[HISS] one added water molecule (whole or as two hydroxyls) in amorphous Ga-Zn oxide (Ga:Zn = 5:1), at a site beside a void where it rests at charge 0 as two hydroxyls, with O bonded to Ga at 1.91 Å, Zn at 2.08 Å, and O bonded to Ga at 1.95 Å, Zn at 2.08 Å, Ga at 2.09 Å (remark: a learned potential made the glass; not checked against measurements, and a related check on crystals missed; one site in one model): total energy of the two-hydroxyl configuration minus that of the molecular configuration = -0.48 eV
[PBE0-D3(BJ)] gas-phase reaction Sn(NEtMe)2 → SnH(NEtMe) + MeN=CHMe: transition-state imaginary wavenumber (magnitude) = 757 cm^-1, C···H separation in the TS structure for the bond undergoing scission = 1.682 Å, Sn···N separation in the TS structure for the bond undergoing scission = 2.295 Å, r‡(Sn···H), forming = 1.902 Å
[B3LYP-D4/C-PCM] first intermediate in the aqueous cleavage of the Si-O bond of SiF3-OSO2OH (a cluster model of SiO2 in sulfuric acid) by water, 3 further explicit waters, in pure water, associative path; at this point: adduct: Si–O(leaving group) distance = 1.660 Å
[transition-state theory on ωB97M-V//r2SCAN+rVV10] OH-terminated amorphous SiO2 (4.1 OH nm⁻²), reaction O-H* + Hf(NO3)4 → O-Hf(NO3)3* + HNO3 at a full inhibitor layer of acetic acid (bound by AcOH + OH* → C2H3O2* + H2O; 3.4 per nm²), less one molecule per cell,, 1.45 nm² cell, gas at 10 Pa (remark: not checked against measurements; one patch of a glass that a learned potential made; the slab has a lower form; with estimated vibrations): log10 of the net turnover frequency in s⁻¹ at 150 °C, neglecting competing reactions = 1.4, log10 of the net turnover frequency in s⁻¹ at 250 °C, neglecting competing reactions = 2.6, log10 of the net turnover frequency in s⁻¹ at 350 °C, neglecting competing reactions = 1.9
[optB88-vdW//rev-vdW-DF2] the reaction SiClF3* → SiClF2* + F* on Si-terminated MnP-type RhSi(011) (axes b < a < c) (remark: not checked against measurements): surface reaction energy ΔE, each adsorbate in its own cell = -1.07 eV
[r2SCAN+rVV10] hexafluorobutadiene adsorbed on bare AlN(10-10), coverage 1.08 per nm², intact (remark: not checked against measurements; at best metastable, as a reacted form is lower in r2SCAN+rVV10): E_ad (negative values indicate attraction to the surface) = -3.01 eV
[rev-vdW-DF2] CN* -> C* + N* on Al-terminated Al3Ta(110): TS C···N distance (bond cleavage) = 2.23 Å, magnitude of the TS imaginary frequency with the slab atoms held fixed = 121 cm^-1, net Bader charge of the adsorbate at the transition state = -3.67 e, zero-point vibrational energy correction to the forward reaction barrier = -0.06 eV
[DFT-HSE06] hexagonal La2O3 (space group P-3m1), W migration by the interstitial mechanism, path: the lowest for long-range travel within one plane, charge +2 (remark: not checked against measurements): lowest principal value of the elastic dipole difference, saddle point minus orientation-averaged ground state (positive = expansive) = 6.6 eV, ΔP_2 (ΔP_1 ≤ ΔP_2 ≤ ΔP_3), principal values of the saddle-point elastic dipole minus the orientation-averaged ground-state dipole, positive = expansive = 15.8 eV, ΔP_max, largest principal elastic dipole of the transition state after subtracting the orientation-averaged ground-state dipole (positive for dilatation of the crystal) = 32.5 eV